First-principles data

[hybrid DFT (HSE06)] regular Si–O bond near the m-HfO₂(001)/a-SiO₂ interface, 0.6 Å into the amorphous SiO2 from interface 2, total charge 0, reaction: Si-O + H2 → Si-H + H-O (remark: one path at one site in one model; the bonds that change differ from those named; not checked against measurements): forward activation energy = 3.01 eV, reverse energy barrier = 0.98 eV, total-energy change from initial to final state = 2.03 eV
[HISS] an O vacancy near the interface of Al-doped HfO2/SiO2 on Si(001), 0.8 Å into the amorphous SiO2 from interface 2, the first interface of SiO2 with HfO2, total charge 0, reaction: Si-Si + H2O → Si-OH + H-Si (remark: one path at one site in one model; an end point may not be fully relaxed; may include a change elsewhere in the stack; not checked against measurements): forward activation energy = 1.79 eV, reverse energy barrier = 3.18 eV, total-energy change from initial to final state = -1.39 eV
[RPBE] regular Si-O bond near the a-La₂O₃/a-SiO₂ interface, 2.7 Å into the amorphous SiO2 from interface 1, total charge 0, reaction: among the atoms of Si-O + HF, a step that breaks La-F, La-O, La-O, La-O, La-F, O-Si and O-H and forms La-O, La-O, La-O, La-O, La-H, O-H and Si-F (remark: one path at one site in one model; a more direct path may be much lower; may include a change elsewhere in the stack; the top is that of the reactants' approach, before the bond breaks; not checked against measurements): forward activation energy = 0.89 eV, reverse energy barrier = 0.51 eV
[hybrid DFT (HSE06)] an N vacancy near the interface of SiO2 on the polar faces of Al0.25Ga0.75N, 0.7 Å into the Al0.25Ga0.75N from interface 2, the N face, (000-1), of Al0.25Ga0.75N against SiO2, total charge +1, reaction: among the atoms of the N vacancy + H2, a step that breaks Al-H, Ga-H, Ga-H and Si-H and forms Al-H, Ga-H, Ga-H and Si-H (remark: one path at one site in one model; a more direct path may be much lower; not checked against measurements): forward activation energy = 2.74 eV, reverse energy barrier = 2.74 eV
[hybrid DFT (HSE06)] Si-centred dangling bond with O₂Si back-bonds near the interface of SiO₂ grown on Si(111), 1.4 Å into the amorphous SiO2 from interface 1, total charge 0, reaction: Si• + HCl → Si-Cl + H (remark: one path at one site in one model; the released atom ends up bonded, not free; an end point may not be fully relaxed; more than one step, with one saddle converged; the path dips below its start; not checked against measurements): forward activation energy = 0.24 eV
[hybrid DFT (HSE06)] near-interface oxygen vacancy in a-ZrO₂/a-Al₂O₃, 0.1 Å into the amorphous Al2O3 from interface 1, total charge +2, reaction: H in the O vacancy + H on a nearby anion → the vacancy + H2 (remark: one path at one site in one model; may include a change elsewhere in the stack; not checked against measurements): forward activation energy = 0.41 eV
[HSE06+D3(BJ)] non-bridging O bonded to one Si near the a-SiO₂/1L MoS₂ interface, 2.4 Å into the amorphous SiO2 from interface 2, total charge 0, reaction: O-H → bare O + H on a nearby anion (remark: one path at one site in one model; an end point may not be fully relaxed; not checked against measurements): forward activation energy = 2.45 eV, reverse energy barrier = 0.21 eV, total-energy change from initial to final state = 2.24 eV
[DFT (r2SCAN)] Ge3≡Ge• dangling bond near the SiO₂/Ge(001) interface, 1.1 Å into the Ge from interface 2, total charge +1, reaction: Ge-H + H on an anion → bare Ge + H2 (remark: one path at one site in one model; the reactants have a lower arrangement; not checked against measurements): forward activation energy = 0.57 eV
[DFT (r2SCAN)] silicon dangling bond back-bonded to three carbon atoms near the interface of Al₂O₃ with the (0001) face of 4H-SiC, 0.9 Å into the 4H-SiC from interface 1, the Si face, (0001), of 4H-SiC against Al2O3, total charge 0, reaction: Si-H + H′2 → Si-H′ + HH′ (remark: one path at one site in one model; the same calculation in HSE06 missed its lab check): forward activation energy = 1.83 eV, reverse energy barrier = 1.83 eV, total-energy change from initial to final state = 0.01 eV
[hybrid DFT (HSE06)] O vacancy near the nitrided SiO₂/4H-SiC interface (polar faces), 5.6 Å into the amorphous SiO2 from interface 1, the Si face, (0001), of 4H-SiC against nitrided SiO2, total charge 0, reaction: Si-Si + HF → Si-F + H-Si (remark: one path at one site in one model; an end point may not be fully relaxed; may include a change elsewhere in the stack; more than one step, with one saddle converged; not checked against measurements): forward activation energy = 1.55 eV, reverse energy barrier = 4.12 eV
[RPBE] a Ge dangling bond (backed by two O and one Ge) near the interface of GeO2 on Ge(001) (model 2), 1.1 Å into the amorphous GeO2 from interface 1, total charge 0, reaction: Ge-H + H′2 → Ge-H′ + HH′ (remark: one path at one site in one model; not checked against measurements): forward activation energy = 2.70 eV, reverse energy barrier = 2.12 eV, total-energy change from initial to final state = 0.58 eV
[r2SCAN+rVV10] an N dangling bond (backed by two Ga and one Al) near the interface of Si3N4 on the polar faces of Al0.25Ga0.75N, 0.8 Å into the Al0.25Ga0.75N from interface 2, the N face, (000-1), of Al0.25Ga0.75N against Si3N4, total charge 0, reaction: N-H + H′2 → N-H′ + HH′ (remark: one path at one site in one model; more than one step, with one saddle converged; not checked against measurements): forward activation energy = 1.75 eV, reverse energy barrier = 1.75 eV
[r2SCAN+rVV10] Ge dangling-bond defect of the Ge_2O≡Ge type near the interface of Al₂O₃ on Ge(001), 0.3 Å into the Ge from interface 2, the lower (001) face of Ge against Al2O3, total charge 0, reaction: Ge-H + H′2 → Ge-H′ + HH′ (remark: one path at one site in one model; more than one step, with one saddle converged; not checked against measurements): forward activation energy = 1.67 eV, reverse energy barrier = 1.67 eV
[HISS] oxygen vacancy near the HfO₂/GaN(0001) interface, 0.8 Å into the amorphous HfO2 from interface 1, the Ga face, (0001), of GaN against HfO2, total charge +1, reaction: H in the O vacancy → the vacancy + H on a nearby anion (remark: one path at one site in one model; not checked against measurements): forward activation energy = 2.25 eV
[HISS] near-interface V_O, SiO₂ on Si-strained Si₀.₇₅Ge₀.₂₅(001), 2.0 Å into the amorphous SiO2 from interface 1, total charge 0, reaction: Si-Si + NH3 → Si-NH2 + H-Si (remark: one path at one site in one model; an end point may not be fully relaxed; more than one step, with one saddle converged; not checked against measurements): forward activation energy = 0.86 eV
[RPBE] N-Ga3 dangling bond near the polar GaN/SiO₂ interfaces, 0.8 Å into the GaN from interface 2, the N face, (000-1), of GaN against SiO2, total charge 0, reaction: N-H + H′2 → N-H′ + HH′ (remark: one path at one site in one model; not checked against measurements): forward activation energy = 2.20 eV, reverse energy barrier = 2.20 eV, total-energy change from initial to final state = 0.00 eV
[HISS] regular Si-O bond near the Si₄O₅N₂/Si(001) interface, 1.4 Å into the amorphous Si4O5N2 from interface 1, total charge 0, reaction: among the atoms of Si-O + H2, a step that breaks H-H and forms Si-H and O-H (remark: one path at one site in one model; a more direct path may be much lower; not checked against measurements): forward activation energy = 2.88 eV
[hybrid DFT (HSE06)] Si3≡Si• dangling bond near the HfO₂/Si(001) interface, 0.7 Å into the Si from interface 2, the lower (001) face of Si against HfO2, total charge 0, reaction: among the atoms of Si-H + HCl, a step that breaks Si-H, O-H and Hf-Cl and forms Si-Cl, Hf-Cl, Hf-H and H-H (remark: one path at one site in one model; a more direct path may be much lower; not checked against measurements): forward activation energy = 1.60 eV, reverse energy barrier = 1.73 eV
[RPBE] an O vacancy near the interface of amorphous Al2O3 on ZnO(11-20), 3.8 Å into the ZnO from interface 1, total charge 0, reaction: the O vacancy + H2 → 2 H on its cations (remark: one path at one site in one model; not checked against measurements): forward activation energy = 0.36 eV, reverse energy barrier = 1.33 eV, total-energy change from initial to final state = -0.97 eV
[HISS] an O vacancy near the interface of SiO2 on Si0.5Ge0.5(001) strained to Si, 0.1 Å into the amorphous SiO2 from interface 1, total charge +1, reaction: among the atoms of Si-H-Si, a step that breaks Si-H and forms Si-Si and O-H (remark: one path at one site in one model; a more direct path may be much lower; more than one step, with one saddle converged; not checked against measurements): forward activation energy = 2.09 eV, reverse energy barrier = 1.24 eV
[DFT (r2SCAN)] near-interface oxygen vacancy in a-Al₂O₃/a-SiO₂, 2.6 Å into the amorphous Al2O3 from interface 1, total charge 0, reaction: the O vacancy + H2 → 2 H on its cations (remark: one path at one site in one model; not checked against measurements): forward activation energy = 0.20 eV, reverse energy barrier = 2.34 eV, total-energy change from initial to final state = -2.14 eV
[HISS] a regular O atom near the interface of amorphous Al2O3 on amorphous InGaZn4O7, 3.0 Å into the amorphous Al2O3 from interface 1, total charge +1, reaction: O-H → H on another O, sought towards the channel's middle (remark: one path at one site in one model; the top is that of the reactants' approach, before the bond breaks; not checked against measurements): forward activation energy = 0.18 eV, reverse energy barrier = 1.67 eV
[r2SCAN+rVV10] O vacancy near the a-Al₂O₃/SnO(001) interface, 1.7 Å into the amorphous Al2O3 from interface 1, total charge 0, reaction: the O vacancy + H2 → 2 H on its cations (remark: one path at one site in one model; not checked against measurements): forward activation energy = 0.77 eV, reverse energy barrier = 1.57 eV, total-energy change from initial to final state = -0.80 eV
[HISS] a regular Hf-O bond near the interface of HfO2 on GaAs(110), 1.8 Å into the amorphous HfO2 from interface 1, the upper (110) face of GaAs against HfO2, total charge 0, reaction: Hf-O + H2 → Hf-H + H-O (remark: one path at one site in one model; the reactants have a lower arrangement; not checked against measurements): forward activation energy = 1.13 eV